Computed values

bridgmanite (magnesium metasilicate); WC (remark: doubtful: it includes the strain energy of another functional's geometry); energy relative to the Pbcn structure 65.18 meV/atom
trigonal TlCdFeF6 in P-31c, no. 163; PBE+U; energy of formation -2.42 eV per atom
orthorhombic Zn2Pd3 in Fmmm, no. 69; rVV10; density of states within about 0.4 eV of the Fermi level 0.301 states/eV per atom
trigonal In3Ga2AlN6 in P3m1, no. 156; PBE0@PBE; theoretical smallest direct gap 2.126 eV
tetragonal LiCa2LaTi4O12 in I4/mmm, no. 139, P = 4 GPa; RPBE; theoretical band gap 2.13 eV
cubic MnRh2O4 in Fd-3m, no. 227, under biaxial strain of -1.2% in the (001) plane; PBEsol; net moment 0.00 μB per atom
trigonal YAl2N3 in P3m1, no. 156; PBEsol0; theoretical band gap 3.96 eV
hexagonal WMoTe4 in P-6m2, no. 187, under biaxial strain of -1.6% in the (0001) plane; HSE06@PBE; theoretical smallest direct gap 1.597 eV